Formula; Space group; System; Theory; Remark; Result
K2H4PN; #6; -; MACE-MPA-0+D3(BJ) (machine-learned potential); doubtful: the cell and its end members may not have kept one structure; excess enthalpy over a mechanical mixture of P21/m KH2N and P21/m KH2P 24.02 meV atom⁻¹
r-boron nitride; -; isolated sheet, layer count 1; DFT (r2SCAN); -; ionisation energy 6.1 eV